DFT results

Compound; Space group; System; Theory; Remark; Result
MgCrAlO4 spinel; #74; -; rigid-ion Morse (force field); -; cell volume per atom 9.8 A^3/atom
ScZrP2; #123; -; r²SCAN; -; "DOS within ~0.2 eV of EF 0.334 states/eV per atom; avg. Fermi velocity vF 7.374 10⁵ m/s"
YZnAsO; #166; (11-20) surface, 9.8 Å slab; HISS; doubtful: it includes the strain energy of another functional's geometry; surface energy γ 0.87 J/m²
YScPt2; #11; tantalum at the yttrium position, 1/8 substitution; PBEsol; -; DOS within ~0.4 eV of EF 0.535 states/eV per atom
NbAl4; #8; -; PBEsol; -; DOS within ~0.4 eV of EF 0.444 states/eV per atom
Ba2Au3CuAs4; #21; -; r²SCAN; -; "cell parameter a 6.556 Å; b 6.587 Å; lattice constant c 10.43 Å"
rock-salt InTe; -; -; PBEsol; -; DOS within ~0.4 eV of EF 0.423 states/eV per atom
ZrSe2Br2; #12; -; optB86b-vdW; -; "theoretical largest energy gap near the Fermi level 1.174 eV; theoretical HOMO-LUMO gap 1.174 eV"
ordered Mg2Sn1.5Ge1.5O8; #156; neutral vacant magnesium site (site 1 of 4), 26 atoms/cell; rMGGAC; -; "total magnetic moment per cell 2 μB; maximum atom-resolved spin moment 0.496 μB"
WHg2TlF6; Immm; -; PET-MAD-S 1.6 (machine-learned potential); without LO-TO splitting; highest-frequency Γ mode without LO–TO splitting 626 cm-1
HfNb2Mo; #123; (1 1 0) surface, 9.1 Å slab; r²SCAN; -; DOS within ~0.2 eV of EF 0.891 states/eV per atom
SbAsTe3; #62; atomically thin sheet, 1L; sX-LDA; -; IP 5.13 eV
Sc2CoSi2; #127; (1 0 0) surface, 15.2 Å slab; r²SCAN; -; "mean nearest-neighbour (NN) spacing 2.461 Å; extent of the slab's atomic coordinates along the surface normal 14.38 Å; smallest interatomic separation 2.214 Å"
Hg8SeTe7; P-42m; Sb substituting for Te (site 2 of 4), 1 in 14; PBEsol; -; theoretical HOMO-LUMO gap 0.000 eV
AlCu; #11; (0 1 0) surface, 11.9 Å slab; PBEsol; -; surface energy γ 1.53 J/m²
Pb3Cd3S4Se2; #8; neutral sulfur-on-selenium antisite defect (next to 3 Cd and 1 Pb), vs. pure elements, 36 atoms/cell; HSE06; doubtful: it includes the strain energy of another functional's geometry; defect formation energy -0.06 eV
Nb2Co3Cu; R-3m; neutral Cu vacancy, 24-atom cell; PBEsol; -; "DOS within ~0.4 eV of EF 1.450 states/eV per atom; DOS spin polarization near EF -7.35 %; total magnetic moment per cell 2.981 μB; maximum atom-resolved spin moment 0.556 μB"
Y2FeC2; #12; -; r²SCAN; -; "cell parameter a 10.91 Å; b 5.067 Å; lattice constant c 6.676 Å; calculated density 5.388 g/cm³; mean nearest-neighbour (NN) spacing 2.091 Å; lattice parameter β (conventional cell) 120.6 degrees"
NbW2S5Te; #8; -; mBEEF; -; theoretical band gap Eg 0.00 eV
NiCu4; #87; (1 1 0) surface, 11.9 Å slab; r²SCAN; -; surface energy γ 1.98 J/m²
Tl2ZnF4; #139; (1 0 0) surface, 10.3 Å slab; HISS; -; IP 7.27 eV
Cu2CoBr4; I-42m; (101) surface, 4.9 Å film; HISS; -; maximum atom-resolved spin moment 2.691 μB
Sn4Se4S; Cm; -; HSE06; -; DOS within ~0.4 eV of EF 0.362 states/eV per atom
IrZn8; -; (100) surface slab, ~8 Å slab cut parallel to {110} of the cubic parent structure, with Hg occupying the outermost Zn sites; optPBE-vdW; -; work function Φ 4.50 eV